First-principles data

According to r²SCAN+rVV10, MoOS [#160] has a net magnetic moment of 0.00 μB/atom.
According to r2SCAN, TiNb2C3 [P-3m1] has a logarithmic mean energy of the phonons that couple in r2SCAN of 31.8 meV, a London penetration depth without defects in r2SCAN of 42 nm, a coherence length without defects in r2SCAN of 59 nm, a spread of the superconducting gap over the Fermi surface in r2SCAN of 31 %, a product of λ and the phonons' mean square energy in r2SCAN of 1362 meV² and a thermodynamic critical field at 0 K of 102 mT.
At the r²SCAN+rVV10 level, the (100) surface of TiSeS [F-43m] shows a surface energy of 0.55 J/m2.
At the r2SCAN level, Ca3MgNi8O16 (100) [#6] shows a surface energy of 1.35 J/m2.
At the revTPSS level, Na8CaPd [#63] shows a density of 1.60 g/cm³ and a states at Fermi level of 0.44 per eV per atom.
At the r²SCAN, for the best-conducting or the mean polarisation level, Sc3Si5 [#189] (remark: above a zero of ε1 at 0.44 eV that is too damped to count) shows an energy of the lowest plasmon for the best-conducting or the mean polarisation of 17.21 eV.
At the r2SCAN level, the (100) surface of RhGa5 [I4/mcm] shows a work function of 4.22 eV.
According to PBE0, Cs2WO2Cl4 [#44] has a formation energy of -1.85 eV/atom.
At the r²SCANh level, λ-Ta2O5 shows a net magnetic moment of 0.00 μB/atom.
According to r²SCAN+U, CoTiNb2O8 [#5] has a shear modulus of 82 GPa and a Young's modulus of 212 GPa.
At the r2SCAN level, zincblende MgSe shows a density of 3.26 g/cm³, an energy above competing phases of 5 meV/atom and a cohesive energy of 3.59 eV/atom. As measured, MgSe (phase not stated) has a cohesive energy of 662 kJ/mol (heats of formation). As measured, MgSe (rock salt, Fm-3m) has a density of 4.21 g/cm³.
According to DD-r²SCANH with spin-orbit coupling, LiCuIn2Te4 [#121] has an excess of the least direct gap over the band gap by DD-r2SCANH of 0.00 eV.